Relaxed structures from a DFT study of Al on Si's site at the Si core of the Frank partial of vacancy type in SiC (P63mc)

They can include metastable forms and reference structures, such as a clean host or a free molecule. Learned potentials proposed many of the starting structures, and made any amorphous part.

The defect in the dipole's cell (AlC360Si359, charge -1), relaxed in r2SCAN:
720
Lattice="15.9459 -19.0004 0.0069 16.0182 19.0004 0.1043 0 0 12.3107" pbc="T T T"
Si 21.265 -10.884 0.046
C 15.933 -9.076 0.033
Si 19.47 -8.438 0.047
C 14.191 -6.489 0.047
C 21.251 -8.995 0.051
Si 24.797 -8.031 0.067
C 19.473 -6.554 0.063
Si 15.976 -5.931 0.061
Si 21.228 -5.873 0.07
C 16.021 -4.062 0.088
C 21.234 -4.016 0.083
C 10.705 -3.707 0.063
Si 17.785 -3.441 0.089
Si 12.544 -3.336 0.092
Si 22.968 -3.339 0.098
C 17.855 -1.569 0.111
C 23.066 -1.484 0.136
Si 16.12 -0.936 0.128
Si 21.299 -0.933 0.117
C 28.132 -0.332 0.144
C 16.109 0.929 0.146
C 21.228 0.901 0.107
Si 19.51 1.544 0.115
C 8.986 2.865 0.117
C 24.693 3.13 0.117
C 14.288 3.411 0.143
C 19.489 3.417 0.109
Si 10.731 3.748 0.145
Si 21.255 3.97 0.101
Si 16.029 4.055 0.125
C 10.687 5.607 0.111
Si 7.118 5.748 0.067
C 21.278 5.838 0.089
C 16.008 5.93 0.107
Si 12.457 6.377 0.11
Si 17.772 6.566 0.099
C 7.127 7.655 0.066
C 12.467 8.256 0.094
C 17.768 8.46 0.086
Si 10.659 8.688 0.087
Si 15.992 9.076 0.088
C 10.662 10.57 0.072
C 12.684 -1.51 0.166
Si 10.975 -0.869 0.221
Si 14.379 1.55 0.178
C 11.038 0.919 0.279
Si 24.313 1.35 0.326
Si 9.219 1.024 0.391
Si 6.355 0.229 1.228
C 7.996 -3.319 1.411
Si 4.458 -2.308 1.431
C 4.495 -0.359 1.359
C 16.788 -16.756 1.492
C 18.62 -14.202 1.53
C 13.237 -14.037 1.524
Si 15.032 -13.49 1.529
C 9.732 -11.091 1.534
Si 13.287 -10.821 1.547
C 7.944 -8.387 1.511
Si 11.512 -8.147 1.545
C 6.164 -5.677 1.485
Si 7.968 -5.226 1.469
C 2.632 -2.905 1.464
Si 0.803 0.319 1.46
C 6.349 2.285 1.484
Si 2.666 2.876 1.483
Si 20.407 -13.519 1.553
C 15.043 -11.571 1.551
C 20.402 -11.589 1.577
Si 18.607 -10.998 1.566
C 18.596 -9.1 1.581
C 13.265 -8.929 1.559
C 23.925 -8.745 1.605
Si 16.827 -8.459 1.577
Si 22.117 -8.307 1.598
C 16.838 -6.571 1.597
C 22.114 -6.443 1.607
C 11.516 -6.264 1.559
Si 18.604 -5.941 1.605
Si 13.335 -5.832 1.588
Si 23.865 -5.717 1.615
C 18.633 -4.071 1.624
C 13.391 -3.983 1.627
C 23.841 -3.908 1.622
Si 15.175 -3.418 1.632
Si 20.382 -3.412 1.627
Si 9.814 -3.011 1.605
Si 25.482 -2.965 1.614
C 29.123 -2.951 1.613
Si 24.2 -1.102 1.623
C 30.927 -0.313 1.599
C 25.301 0.432 1.616
Si 27.213 0.511 1.617
Si 22.185 1.506 1.617
C 27.375 2.516 1.614
Si 29.189 3.022 1.614
Si 8.036 3.309 1.631
C 22.092 3.366 1.644
C 8.029 5.219 1.618
C 23.932 5.665 1.637
C 18.641 5.926 1.638
Si 25.756 6.009 1.634
Si 9.777 6.1 1.642
Si 15.125 6.536 1.644
Si 20.42 6.495 1.632
C 9.797 7.984 1.628
Si 7.983 8.377 1.607
C 15.121 8.423 1.629
C 20.419 8.383 1.622
Si 23.993 8.721 1.625
Si 13.328 8.945 1.63
Si 18.657 9.07 1.622
C 13.317 10.845 1.616
C 18.642 10.971 1.611
Si 11.508 11.31 1.608
Si 22.202 11.412 1.609
Si 16.859 11.629 1.612
C 11.492 13.229 1.6
C 16.844 13.551 1.6
Si 13.222 14.088 1.607
Si 18.64 14.17 1.59
Si 14.982 16.746 1.592
C 15.267 -1.555 1.668
C 20.454 -1.556 1.651
Si 13.542 -0.915 1.701
Si 18.709 -0.939 1.654
C 13.559 0.927 1.73
C 18.677 0.925 1.66
Si 16.949 1.56 1.678
C 11.675 3.323 1.694
C 16.892 3.438 1.663
Si 23.879 3.821 1.653
Si 13.407 3.991 1.679
Si 18.644 4.048 1.652
C 13.37 5.842 1.651
C 9.945 -1.179 1.79
Si 11.823 1.508 1.791
C 8.76 -0.07 2.041
C 7.282 -0.562 2.612
Si 7.18 -2.512 2.905
Si 3.571 0.303 2.935
C 14.052 -16.694 3.042
Si 15.877 -16.101 3.039
Si 8.846 -7.85 3.049
C 8.83 -5.95 3.026
Si 5.312 -4.95 3.017
C 5.347 -3.005 2.979
C 1.731 -0.328 2.984
C 3.589 2.236 3.013
Si 5.405 2.907 3.033
C 15.918 -14.174 3.063
Si 17.714 -13.558 3.073
Si 12.387 -13.294 3.067
C 17.718 -11.639 3.099
C 12.389 -11.379 3.083
Si 15.943 -10.971 3.094
Si 21.264 -10.886 3.124
Si 10.639 -10.567 3.074
C 15.934 -9.075 3.111
C 21.251 -9 3.131
C 10.6 -8.674 3.079
Si 14.176 -8.366 3.104
Si 19.471 -8.437 3.126
Si 24.799 -8.04 3.149
C 19.476 -6.551 3.141
C 14.191 -6.488 3.125
Si 15.977 -5.931 3.139
Si 21.233 -5.868 3.147
Si 10.658 -5.572 3.097
C 10.704 -3.707 3.141
Si 28.168 -2.331 3.147
Si 29.976 0.349 3.135
C 5.384 4.871 3.084
Si 7.118 5.747 3.145
C 7.128 7.654 3.144
C 10.665 10.566 3.15
C 21.303 10.844 3.149
Si 19.538 11.582 3.147
C 14.151 13.488 3.145
C 19.529 13.503 3.131
Si 15.931 14.182 3.138
C 15.912 16.11 3.128
Si 17.733 16.747 3.108
C 24.802 -6.174 3.151
Si 26.519 -5.255 3.151
C 16.022 -4.061 3.166
C 21.246 -4.006 3.159
Si 17.786 -3.439 3.167
Si 12.543 -3.336 3.17
Si 22.987 -3.32 3.157
C 26.49 -3.327 3.15
C 17.855 -1.568 3.191
C 12.683 -1.51 3.243
C 23.146 -1.431 3.163
Si 16.122 -0.936 3.207
Si 21.348 -0.909 3.172
C 28.097 -0.273 3.151
C 16.117 0.929 3.224
C 21.276 0.913 3.179
Si 24.487 1.253 3.216
Si 19.546 1.54 3.192
C 8.986 2.865 3.195
C 24.726 3.102 3.162
Si 26.554 3.325 3.158
C 14.289 3.41 3.22
C 19.492 3.415 3.189
Si 10.731 3.747 3.223
Si 21.256 3.971 3.186
Si 16.031 4.054 3.202
C 26.612 5.257 3.166
C 10.687 5.606 3.188
C 21.278 5.843 3.174
C 16.009 5.929 3.184
Si 23.075 6.332 3.171
Si 12.457 6.376 3.187
Si 17.772 6.566 3.176
C 23.075 8.208 3.165
C 12.468 8.254 3.172
C 17.768 8.459 3.163
Si 10.661 8.685 3.165
Si 21.321 8.952 3.16
Si 15.992 9.075 3.165
C 15.975 10.978 3.153
Si 14.175 11.551 3.153
Si 10.974 -0.869 3.299
Si 14.384 1.55 3.256
C 11.037 0.919 3.356
Si 9.218 1.024 3.469
Si 6.355 0.229 4.306
C 4.497 -0.359 4.437
Si 7.968 -5.226 4.547
C 7.996 -3.319 4.489
C 2.633 -2.906 4.541
Si 4.459 -2.308 4.509
Si 0.797 0.32 4.534
C 16.789 -16.755 4.571
C 18.62 -14.202 4.608
C 13.242 -14.034 4.602
Si 15.035 -13.488 4.607
Si 20.407 -13.519 4.631
C 15.045 -11.569 4.629
C 9.733 -11.094 4.61
Si 18.607 -10.998 4.644
Si 13.288 -10.821 4.625
C 13.265 -8.928 4.638
C 7.945 -8.384 4.589
Si 11.512 -8.146 4.623
C 11.516 -6.263 4.637
C 6.164 -5.676 4.563
C 6.349 2.285 4.562
Si 2.666 2.876 4.561
C 20.402 -11.59 4.655
C 18.596 -9.099 4.659
C 23.924 -8.75 4.685
Si 16.827 -8.458 4.655
Si 22.117 -8.307 4.675
C 16.839 -6.569 4.675
C 22.116 -6.442 4.684
Si 18.606 -5.938 4.682
Si 13.335 -5.832 4.666
Si 23.865 -5.711 4.688
C 18.639 -4.066 4.7
C 13.391 -3.983 4.704
C 23.841 -3.895 4.692
Si 15.174 -3.418 4.709
Si 20.392 -3.404 4.699
Si 9.814 -3.011 4.683
Si 25.487 -2.961 4.691
C 29.117 -2.94 4.683
C 15.263 -1.555 4.744
C 20.482 -1.546 4.712
Si 24.227 -1.075 4.694
Si 18.727 -0.938 4.723
C 30.911 -0.311 4.667
C 25.359 0.44 4.685
Si 27.23 0.524 4.683
C 18.695 0.925 4.736
Si 22.265 1.47 4.726
C 27.386 2.527 4.693
Si 29.196 3.027 4.691
Si 8.036 3.309 4.709
C 22.112 3.34 4.715
C 16.892 3.437 4.741
Si 23.894 3.794 4.701
Si 18.642 4.047 4.726
C 8.029 5.219 4.696
C 23.939 5.649 4.702
C 13.37 5.842 4.729
C 18.64 5.927 4.715
Si 25.76 6.004 4.706
Si 9.777 6.1 4.72
Si 15.126 6.535 4.721
Si 20.416 6.501 4.708
C 9.798 7.983 4.706
Si 7.982 8.374 4.686
C 15.123 8.421 4.707
C 20.416 8.387 4.699
Si 23.995 8.725 4.701
Si 13.329 8.942 4.707
Si 18.656 9.072 4.7
C 13.319 10.84 4.694
C 18.642 10.972 4.689
Si 11.51 11.304 4.689
Si 22.202 11.412 4.687
Si 16.859 11.629 4.689
C 11.496 13.219 4.684
C 16.844 13.55 4.677
Si 13.22 14.087 4.682
Si 18.64 14.169 4.668
Si 14.978 16.751 4.666
Si 13.541 -0.915 4.778
C 13.559 0.927 4.806
Si 16.96 1.56 4.754
C 11.675 3.323 4.772
Si 13.407 3.99 4.756
C 9.945 -1.179 4.868
Si 11.822 1.508 4.868
C 8.76 -0.07 5.119
C 7.282 -0.563 5.69
Si 7.18 -2.512 5.983
Si 3.571 0.303 6.011
C 14.051 -16.694 6.121
Si 15.877 -16.101 6.117
C 15.918 -14.174 6.142
Si 12.386 -13.295 6.143
Si 8.846 -7.85 6.128
C 8.83 -5.95 6.104
Si 5.312 -4.951 6.095
C 5.347 -3.005 6.057
C 1.731 -0.328 6.057
Si 24.491 1.252 6.147
C 3.589 2.236 6.091
Si 5.405 2.907 6.111
Si 17.714 -13.558 6.151
C 17.718 -11.639 6.177
C 12.388 -11.38 6.16
Si 15.943 -10.971 6.172
Si 21.264 -10.886 6.202
Si 10.638 -10.567 6.15
C 15.934 -9.075 6.188
C 21.251 -9 6.208
C 10.6 -8.674 6.157
Si 14.176 -8.366 6.182
Si 19.471 -8.437 6.203
Si 24.799 -8.04 6.225
C 19.476 -6.551 6.219
C 14.191 -6.488 6.203
C 24.801 -6.174 6.225
Si 15.977 -5.931 6.216
Si 21.233 -5.868 6.223
Si 10.658 -5.572 6.175
Si 26.519 -5.256 6.229
C 16.022 -4.061 6.242
C 21.246 -4.006 6.234
C 10.704 -3.707 6.218
Si 17.785 -3.439 6.24
Si 12.543 -3.336 6.247
Si 22.986 -3.32 6.229
C 26.49 -3.327 6.23
Si 28.167 -2.331 6.222
C 23.146 -1.43 6.23
C 28.094 -0.273 6.212
Si 29.975 0.349 6.21
C 24.722 3.099 6.238
Si 26.552 3.323 6.235
Si 21.254 3.973 6.245
C 5.384 4.871 6.162
C 26.611 5.255 6.243
Si 7.118 5.747 6.223
C 21.277 5.844 6.242
Si 23.074 6.332 6.234
C 7.128 7.654 6.223
C 23.075 8.208 6.237
C 12.468 8.254 6.25
C 17.768 8.459 6.241
Si 10.661 8.685 6.244
Si 21.321 8.952 6.236
Si 15.992 9.075 6.243
C 10.665 10.566 6.23
C 21.303 10.844 6.227
C 15.975 10.978 6.231
Si 14.175 11.551 6.23
Si 19.538 11.582 6.225
C 14.151 13.487 6.22
C 19.529 13.503 6.209
Si 15.931 14.182 6.214
C 15.912 16.11 6.201
Si 17.733 16.747 6.183
C 17.855 -1.568 6.256
C 12.683 -1.51 6.321
Si 16.121 -0.935 6.278
Si 21.348 -0.909 6.251
C 16.115 0.929 6.295
C 21.277 0.914 6.274
Si 19.544 1.541 6.275
Si 14.383 1.55 6.33
C 8.986 2.865 6.272
C 14.289 3.41 6.297
C 19.491 3.416 6.263
Si 10.731 3.747 6.3
Si 16.03 4.055 6.279
C 10.687 5.606 6.266
C 16.009 5.929 6.262
Si 12.457 6.376 6.265
Si 17.772 6.566 6.253
Si 10.974 -0.869 6.376
C 11.037 0.919 6.433
Si 9.218 1.024 6.546
Si 6.355 0.229 7.384
C 4.496 -0.359 7.515
C 16.788 -16.756 7.649
C 6.164 -5.677 7.641
Si 7.968 -5.226 7.625
C 7.996 -3.319 7.567
C 2.632 -2.905 7.618
Si 4.458 -2.308 7.586
Si 0.803 0.319 7.608
C 6.349 2.285 7.64
Si 2.666 2.876 7.64
C 18.62 -14.202 7.686
C 13.236 -14.038 7.68
Si 15.032 -13.491 7.685
Si 20.407 -13.519 7.709
C 15.043 -11.571 7.707
C 20.402 -11.589 7.734
C 9.732 -11.092 7.686
Si 18.607 -10.998 7.721
Si 13.286 -10.822 7.702
C 18.596 -9.1 7.737
C 13.264 -8.929 7.715
Si 16.827 -8.459 7.733
C 7.944 -8.387 7.667
Si 11.512 -8.147 7.701
C 11.516 -6.264 7.715
Si 13.335 -5.832 7.744
C 30.926 -0.313 7.733
Si 18.64 14.17 7.745
Si 14.981 16.746 7.74
C 23.925 -8.745 7.764
Si 22.117 -8.307 7.752
C 16.838 -6.571 7.752
C 22.114 -6.442 7.761
Si 18.604 -5.941 7.759
Si 23.865 -5.717 7.761
C 18.633 -4.07 7.776
C 13.391 -3.983 7.782
C 23.841 -3.907 7.763
Si 15.175 -3.418 7.786
Si 20.382 -3.412 7.771
Si 9.814 -3.011 7.761
Si 25.483 -2.966 7.768
C 29.123 -2.951 7.753
C 15.266 -1.554 7.82
C 20.453 -1.556 7.772
Si 24.198 -1.105 7.768
Si 18.708 -0.939 7.792
C 25.288 0.435 7.761
Si 27.208 0.512 7.752
C 18.675 0.925 7.81
Si 22.16 1.513 7.84
Si 16.946 1.561 7.829
C 27.373 2.515 7.772
Si 29.188 3.021 7.767
Si 8.036 3.309 7.787
C 11.675 3.323 7.849
C 16.891 3.438 7.818
C 22.087 3.37 7.788
Si 23.876 3.819 7.753
Si 13.407 3.991 7.834
Si 18.643 4.049 7.802
C 8.029 5.219 7.774
C 23.931 5.663 7.768
C 13.37 5.842 7.807
C 18.641 5.927 7.793
Si 25.755 6.008 7.778
Si 9.777 6.1 7.798
Si 15.125 6.536 7.799
Si 20.419 6.496 7.784
C 9.797 7.984 7.784
Si 7.983 8.377 7.764
C 15.121 8.423 7.785
C 20.419 8.383 7.777
Si 23.993 8.721 7.778
Si 13.328 8.944 7.785
Si 18.657 9.071 7.778
C 13.317 10.845 7.772
C 18.642 10.971 7.766
Si 11.508 11.31 7.77
Si 22.202 11.412 7.764
Si 16.859 11.629 7.767
C 11.492 13.229 7.768
C 16.844 13.551 7.755
Si 13.222 14.087 7.757
C 9.945 -1.179 7.946
Si 13.542 -0.915 7.855
C 13.559 0.927 7.881
Si 11.822 1.508 7.945
C 8.76 -0.07 8.196
C 7.281 -0.562 8.768
C 5.346 -3.006 9.134
Si 7.179 -2.512 9.061
C 1.728 -0.328 9.136
Si 3.569 0.303 9.089
Si 24.303 1.349 9.065
C 14.04 -16.699 9.2
Si 15.873 -16.102 9.196
C 15.915 -14.176 9.22
Si 17.713 -13.559 9.228
Si 12.378 -13.297 9.219
C 12.384 -11.382 9.237
Si 15.942 -10.971 9.249
Si 10.635 -10.57 9.229
C 10.599 -8.677 9.235
Si 8.845 -7.851 9.205
C 8.83 -5.951 9.181
Si 5.312 -4.951 9.172
C 28.13 -0.332 9.218
C 3.589 2.236 9.168
Si 5.405 2.907 9.188
C 5.384 4.871 9.24
C 17.717 -11.64 9.254
Si 21.265 -10.884 9.281
C 15.933 -9.076 9.266
C 21.251 -8.996 9.288
Si 14.175 -8.367 9.26
Si 19.47 -8.438 9.281
Si 24.797 -8.031 9.307
C 19.473 -6.554 9.297
C 14.191 -6.489 9.28
C 24.799 -6.159 9.308
Si 15.976 -5.931 9.293
Si 21.228 -5.872 9.3
Si 10.658 -5.572 9.253
Si 26.514 -5.236 9.314
C 16.021 -4.062 9.32
C 21.233 -4.016 9.31
C 10.705 -3.707 9.296
Si 17.785 -3.441 9.319
Si 12.544 -3.336 9.325
Si 22.968 -3.338 9.289
C 26.48 -3.292 9.316
Si 28.18 -2.326 9.285
C 17.855 -1.568 9.337
C 23.066 -1.482 9.261
Si 21.297 -0.933 9.306
Si 29.99 0.335 9.267
C 21.219 0.901 9.345
C 24.69 3.127 9.284
Si 26.53 3.331 9.301
C 19.487 3.418 9.345
Si 21.253 3.973 9.333
C 26.598 5.256 9.314
C 10.687 5.607 9.344
Si 7.118 5.748 9.3
C 21.277 5.84 9.329
C 16.008 5.93 9.339
Si 23.076 6.322 9.318
Si 12.457 6.377 9.343
Si 17.772 6.566 9.33
C 7.127 7.655 9.3
C 23.076 8.2 9.317
C 12.467 8.256 9.327
C 17.768 8.46 9.319
Si 10.659 8.688 9.321
Si 21.322 8.949 9.315
Si 15.992 9.076 9.321
C 10.662 10.57 9.307
C 21.304 10.842 9.305
C 15.974 10.979 9.309
Si 14.175 11.554 9.308
Si 19.539 11.581 9.303
C 14.15 13.492 9.299
C 19.529 13.503 9.287
Si 15.931 14.184 9.293
C 15.911 16.112 9.28
Si 17.732 16.747 9.262
C 12.684 -1.51 9.398
Si 16.12 -0.935 9.358
C 16.109 0.929 9.374
Si 19.503 1.545 9.352
Si 14.379 1.55 9.408
C 8.986 2.865 9.35
C 14.288 3.411 9.375
Si 10.731 3.748 9.378
Si 16.029 4.055 9.357
Si 10.975 -0.869 9.454
C 11.038 0.92 9.511
Si 9.219 1.024 9.624
Si 6.355 0.229 10.461
C 7.996 -3.319 10.644
C 4.496 -0.359 10.592
C 16.787 -16.756 10.726
C 7.944 -8.389 10.744
C 6.164 -5.677 10.718
Si 7.968 -5.226 10.702
C 2.631 -2.905 10.696
Si 4.458 -2.308 10.664
Si 0.797 0.319 10.689
C 6.35 2.285 10.717
Si 2.666 2.876 10.717
C 18.619 -14.202 10.763
C 13.234 -14.033 10.757
Si 15.032 -13.489 10.762
Si 20.407 -13.519 10.786
C 15.043 -11.571 10.784
C 20.401 -11.589 10.81
C 9.728 -11.1 10.765
Si 18.607 -10.999 10.799
Si 13.285 -10.823 10.78
C 18.595 -9.101 10.814
C 13.264 -8.93 10.793
C 23.925 -8.744 10.84
Si 16.826 -8.46 10.81
Si 22.121 -8.298 10.83
Si 11.512 -8.147 10.778
C 16.837 -6.571 10.83
C 22.122 -6.426 10.84
C 11.516 -6.264 10.792
Si 18.603 -5.941 10.837
Si 13.335 -5.832 10.821
Si 23.874 -5.678 10.843
C 23.85 -3.84 10.848
Si 9.814 -3.011 10.838
C 29.117 -2.935 10.838
Si 25.483 -2.847 10.847
C 30.91 -0.313 10.821
Al 27.493 0.572 10.839
C 27.325 2.581 10.849
Si 29.177 3.035 10.846
Si 7.982 8.378 10.841
C 13.317 10.845 10.849
C 18.642 10.972 10.844
Si 11.508 11.311 10.845
Si 22.202 11.411 10.842
Si 16.859 11.63 10.845
C 11.494 13.23 10.839
C 16.844 13.551 10.833
Si 13.22 14.095 10.837
Si 18.64 14.17 10.823
Si 14.978 16.748 10.821
C 18.633 -4.07 10.855
C 13.391 -3.983 10.859
Si 15.175 -3.418 10.864
Si 20.383 -3.415 10.854
C 15.267 -1.554 10.899
C 20.459 -1.556 10.867
Si 23.926 -1.044 10.854
Si 13.542 -0.914 10.934
Si 18.707 -0.941 10.879
C 23.928 0.779 10.854
C 18.661 0.923 10.892
Si 22.095 1.444 10.876
Si 16.937 1.56 10.91
Si 8.037 3.309 10.864
C 11.675 3.323 10.927
C 22.101 3.307 10.87
C 16.888 3.438 10.896
Si 23.882 3.776 10.859
Si 13.407 3.991 10.912
Si 18.639 4.051 10.883
C 8.029 5.22 10.851
C 23.928 5.633 10.858
C 13.37 5.843 10.885
C 18.639 5.928 10.871
Si 25.75 5.998 10.862
Si 9.777 6.1 10.875
Si 15.125 6.536 10.877
Si 20.417 6.499 10.864
C 9.797 7.984 10.861
C 15.121 8.423 10.863
C 20.418 8.385 10.855
Si 23.993 8.719 10.857
Si 13.328 8.945 10.863
Si 18.656 9.071 10.856
C 9.946 -1.179 11.023
C 13.559 0.927 10.961
Si 11.822 1.508 11.023
C 8.761 -0.07 11.274
C 7.282 -0.562 11.845
Si 7.179 -2.512 12.139
C 5.346 -3.006 12.212
C 1.728 -0.328 12.215
Si 3.569 0.303 12.167
C 3.589 2.236 12.245
C 14.041 -16.699 12.274
Si 15.874 -16.102 12.27
C 15.915 -14.175 12.296
Si 17.713 -13.559 12.306
Si 12.378 -13.297 12.302
C 17.717 -11.64 12.332
C 12.385 -11.381 12.316
Si 15.942 -10.971 12.327
Si 10.635 -10.57 12.306
C 10.599 -8.677 12.311
Si 14.176 -8.366 12.337
Si 8.845 -7.851 12.283
C 8.83 -5.951 12.259
Si 10.658 -5.572 12.33
Si 5.312 -4.951 12.25
Si 5.405 2.907 12.266
C 5.384 4.871 12.317
Si 17.732 16.747 12.34
C 24.799 -6.159 12.379
Si 26.514 -5.236 12.377
C 26.481 -3.292 12.375
Si 28.18 -2.326 12.394
Si 29.991 0.335 12.387
Si 26.532 3.332 12.403
C 26.599 5.257 12.405
Si 23.076 6.322 12.4
C 23.076 8.2 12.395
Si 21.322 8.949 12.393
C 21.304 10.843 12.383
C 15.974 10.979 12.386
Si 14.175 11.554 12.385
Si 19.539 11.581 12.38
C 14.15 13.492 12.376
C 19.529 13.503 12.364
Si 15.931 14.184 12.371
C 15.911 16.112 12.359
